| Compound | System | Theory | Remark | Result |
|---|---|---|---|---|
| HCOOH* → CHOH* + O* on Rh(211) precovered with 2.8 CH$_{2}$CHCH$_{2}$/nm² | periodic surface cell of 1.07 square nanometres | harmonic transition-state theory on RPBE//rev-vdW-DF2 | the barrier may be too high, as the path starts above the reactants' lowest state; the layer rearranges into a higher form than its reference, and a lower one may exist | log10 γ (reaction probability per gas-phase collision with the surface, no blocking by the layer, 300 °C) -21.3 |
| reaction Co(acac)2* → Co(acac)* + acac* on Si-terminated CoSi2(111) precovered with 2.7 acac per nm² | 1.49 nm² cell, acac: acetylacetonate | harmonic transition-state theory on RPBE//rev-vdW-DF2 | the barrier may be far too high, as the path may not begin at the reactant's lowest pose; the layer rearranges into a higher form than its reference, and a lower one may exist; the search may have missed a lower arrangement of the layer; may be too fast, as any rise to the separated fragments isn't counted | log10 γ (reaction probability per gas-phase collision with the surface, no blocking by the layer, 300 °C) -45.8 |
| the reaction Ti(CH3)Cl3* → TiCl3* + CH3* on Si-terminated C54-TiSi2(111) precovered with 5.9 I per nm² | 1.36 nm² cell | harmonic transition-state theory on r²SCAN+rVV10//rev-vdW-DF2 | the same calculation in rev-vdW-DF2 missed its lab check on clean surfaces' barriers; the layer has a lower arrangement that the search missed; any barrier to entering the layer is left out; only an estimate, as no saddle converged; may be too fast, as any rise to the separated fragments isn't counted | log10 γ (reaction probability per gas-phase collision with the surface, no blocking by the layer, 300 °C) -6.1 |
| decomposition of SiHCl$_{3}$* to SiCl$_{3}$* + H* over silicon-terminated tetragonal WSi$_{2}$(112) with preadsorbed bromine (6.4 atoms/nm²) | periodic surface cell of 1.24 square nanometres | harmonic transition-state theory on rev-vdW-DF2 | this method missed its lab check on clean surfaces' barriers; the layer has a lower arrangement that the search missed; the barrier may be too high, as the path starts above the reactants' lowest state; the surface itself rearranges; the layer rearranges into a higher form than its reference, and a lower one may exist; may be too fast, as any rise to the separated fragments isn't counted | log10 γ (reaction probability per gas-phase collision with the surface, no blocking by the layer, 300 °C) -14.4 |
| reaction Co(tmeda)Cl2* → CoCl2* + tmeda* on Co/Si-terminated CoSi(100) precovered with 14.1 Si per nm² | 1.56 nm² cell, tmeda: tetramethylethylenediamine | harmonic transition-state theory on optB88-vdW//rev-vdW-DF2 | the same calculation in rev-vdW-DF2 missed its lab check on clean surfaces' barriers; the surface itself rearranges; a lower path, on which other bonds change too, may exist; only an estimate, as no saddle converged; may be too fast, as any rise to the separated fragments isn't counted; further bonds break past the saddle | log10 of the reaction probability per incident gas molecule at 300 °C 0.0 |
| the reaction H2O* → OH* + H* on Ru(0001) precovered with 3.1 Me-amd per nm² | 1.59 nm² cell, Me-amd: N,N'-dimethylacetamidinate | harmonic transition-state theory on optB88-vdW//rev-vdW-DF2 | the same calculation in rev-vdW-DF2 missed its lab check on clean surfaces' barriers; any barrier to entering the layer is left out | log10 γ (reaction probability per gas-phase collision with the surface, no blocking by the layer, 300 °C) -2.0 |
| formation of 2 OH* from H$_{2}$O$_{2}$* on Mo(110) at a precoverage of 4.5 N(CH$_{3}$)$_{2}$ nm⁻² | periodic surface cell of 1.12 square nanometres | harmonic transition-state theory on optB88-vdW//rev-vdW-DF2 | the same calculation in rev-vdW-DF2 missed its lab check on clean surfaces' barriers; the layer rearranges into a higher form than its reference, and a lower one may exist; any barrier to entering the layer is left out; only an estimate, as no saddle converged | log10 γ (reaction probability per gas-phase collision with the surface, no blocking by the layer, 300 °C) 0.0 |
| surface reaction Si$_{2}$Cl$_{6}$(ads) → 2 SiCl$_{3}$(ads) on Si-terminated tetragonal MoSi$_{2}$(112) with 4.8 I per nm² coadsorbed | periodic surface cell of 1.24 square nanometres | harmonic transition-state theory on RPBE//rev-vdW-DF2 | the barrier may be too high, as the path starts above the reactants' lowest state; the surface itself rearranges; the layer rearranges into a higher form than its reference, and a lower one may exist; may be too fast, as any rise to the separated fragments isn't counted | log10 γ (reaction probability per gas-phase collision with the surface, no blocking by the layer, 300 °C) -53.8 |
| reaction Ir(C2H4)2(acac)* → Ir(CH3C(O)CC(CH3)O)(C2H4)2* + H* on Ir(111) precovered with 5.0 C2H5 per nm² | 1.61 nm² cell, acac: acetylacetonate | harmonic transition-state theory on r²SCAN+rVV10//rev-vdW-DF2 | the same calculation in rev-vdW-DF2 missed its lab check on clean surfaces' barriers; the barrier may be far too high, as the top wasn't joined to the reactant; any barrier to entering the layer is left out; no saddle, as the path falls straight to the products; may be too fast, as any rise to the separated fragments isn't counted | log10 γ (reaction probability per gas-phase collision with the surface, no blocking by the layer, 300 °C) -16.8 |
| the reaction SiH2I2* → SiH2I* + I* on Si-terminated TaSi2(10-12) precovered with 7.9 Br per nm² | 1.53 nm² cell | harmonic transition-state theory on optB88-vdW//rev-vdW-DF2 | the same calculation in rev-vdW-DF2 missed its lab check on clean surfaces' barriers; the layer has a lower arrangement that the search missed; the surface itself rearranges; the layer rearranges into a higher form than its reference, and a lower one may exist; may include a further rebuilding of the surface; only an estimate, as no saddle converged | log10 γ (reaction probability per gas-phase collision with the surface, no blocking by the layer, 300 °C) -22.8 |
| reaction Ru(acac)2(CO)2* → Ru(acac)2(CO)* + CO* on Al-terminated RuAl(100) precovered with 4.3 C2H5 per nm² | 1.61 nm² cell, acac: acetylacetonate | harmonic transition-state theory on RPBE//rev-vdW-DF2 | may be too fast, as any rise to the separated fragments isn't counted | log10 γ (reaction probability per gas-phase collision with the surface, no blocking by the layer, 300 °C) -54.6 |
| reaction SiH2I2* → SiH2I* + I* on Ni-terminated δ-Ni2Si(100) (axes b < a < c) precovered with 5.7 I per nm² | periodic surface cell of 1.05 square nanometres | harmonic transition-state theory on RPBE//rev-vdW-DF2 | a lower path, on which other bonds change too, may exist | log10 γ (reaction probability per gas-phase collision with the surface, no blocking by the layer, 300 °C) -22.0 |
| reaction Si2Cl6* → 2 SiCl3* on Ni/Si-terminated NiSi(111) precovered with 7.8 Ni per nm² | periodic surface cell of 1.16 square nanometres | harmonic transition-state theory on r²SCAN+rVV10//rev-vdW-DF2 | the same calculation in rev-vdW-DF2 missed its lab check on clean surfaces' barriers; the path may rise further; only an estimate, as no saddle converged; may be too fast, as any rise to the separated fragments isn't counted | log10 of the reaction probability per incident gas molecule at 300 °C 0.0 |
| the reaction Ni(CH2CHCH2)(Cp)* → Ni(Cp)* + CH2CHCH2* on Al/Ni-terminated NiAl(110) precovered with 12.8 Al per nm² | 0.94 nm² cell | harmonic transition-state theory on r²SCAN+rVV10//rev-vdW-DF2 | the same calculation in rev-vdW-DF2 missed its lab check on clean surfaces' barriers; the barrier may be far too high, as the path may not begin at the reactant's lowest pose; the surface itself rearranges; may be too fast, as any rise to the separated fragments isn't counted | log10 of the reaction probability per incident gas molecule at 300 °C -2.8 |
| the reaction HCl* → Cl* + H* on Si-terminated Mo3Si(110) precovered with 11.8 N per nm² | 1.35 nm² cell | harmonic transition-state theory on optB88-vdW//rev-vdW-DF2 | the same calculation in rev-vdW-DF2 missed its lab check on clean surfaces' barriers; the layer has a lower arrangement that the search missed; the surface itself rearranges; counts from the reactant's rearranged layer; the top may be too high, as its layer is in a higher form than the reactant's; may include a further rebuilding of the surface; the barrier may be far too high, as the top wasn't joined to the reactant; any barrier to entering the layer is left out; no saddle, as the path falls straight to the products | log10 γ (reaction probability per gas-phase collision with the surface, no blocking by the layer, 300 °C) -3.5 |
| reaction AlH3(N(CH3)3)* → AlH3* + N(CH3)3* on Al-terminated Al3Ta(110) precovered with 17.9 Ta per nm² | periodic surface cell of 1.4 square nanometres | harmonic transition-state theory on r²SCAN+rVV10//rev-vdW-DF2 | the same calculation in rev-vdW-DF2 missed its lab check on clean surfaces' barriers; may be too fast, as any rise to the separated fragments isn't counted; further bonds break past the saddle | log10 of the reaction probability per incident gas molecule at 300 °C 0.0 |
| the reaction Ni(CH2CHCH2)2* → Ni(CH2CHCH2)(CH2CHCH)* + H* on Si-terminated NiSi2(111) precovered with 15.6 Ni per nm² | 1.15 nm² cell | harmonic transition-state theory on r²SCAN+rVV10//rev-vdW-DF2 | the same calculation in rev-vdW-DF2 missed its lab check on clean surfaces' barriers; the barrier may be too low, as DFT didn't follow the whole path; may be too fast, as any rise to the separated fragments isn't counted | log10 of the reaction probability per incident gas molecule at 300 °C 0.0 |
| dissociation of adsorbed Rh(CH$_{2}$CHCH$_{2}$)(CO)$_{2}$ into adsorbed Rh(CH$_{2}$CHCH)(CO)$_{2}$ and adsorbed H on Si-terminated MnP-type RhSi(011) (axes b < a < c) precovered with 12.6 Si atoms/nm² | periodic surface cell of 1.58 square nanometres | harmonic transition-state theory on RPBE//rev-vdW-DF2 | the surface itself rearranges; the search may have missed a lower arrangement of the layer; may be too fast, as any rise to the separated fragments isn't counted | log10 of the reaction probability per incident gas molecule at 300 °C -11.4 |
| SiH$_{3}$Cl* → SiH$_{2}$Cl* + H* on Si-terminated IrSi(011) (b < a < c) with 10.2 F nm⁻² preadsorbed | periodic surface cell of 1.57 square nanometres | harmonic transition-state theory on RPBE//rev-vdW-DF2 | the layer has a lower arrangement that the search missed; the saddle has no imaginary mode on a rigid slab; the surface itself rearranges; counts from the reactant's rearranged layer; the top may be too high, as its layer is in a higher form than the reactant's; the search may have missed a lower arrangement of the layer; may include a further rebuilding of the surface; any barrier to entering the layer is left out; DFT didn't follow the whole path; may be too fast, as any rise to the separated fragments isn't counted | log10 γ (reaction probability per gas-phase collision with the surface, no blocking by the layer, 300 °C) -10.1 |
| dissociation of adsorbed ScBr$_{3}$ into adsorbed ScBr$_{2}$ and Br on CH$_{3}$CH(CH$_{2}$)CH$_{3}$-precovered Al/Sc-terminated Al$_{3}$Sc(111) (3.4 CH$_{3}$CH(CH$_{2}$)CH$_{3}$/nm²) | periodic surface cell of 1.16 square nanometres | harmonic transition-state theory on r²SCAN+rVV10//rev-vdW-DF2 | the same calculation in rev-vdW-DF2 missed its lab check on clean surfaces' barriers; the barrier may be too high, as the path starts above the reactants' lowest state; the saddle has no imaginary mode on a rigid slab; the layer rearranges into a higher form than its reference, and a lower one may exist; any barrier to entering the layer is left out; may be too fast, as any rise to the separated fragments isn't counted | log10 γ (reaction probability per gas-phase collision with the surface, no blocking by the layer, 300 °C) 0.0 |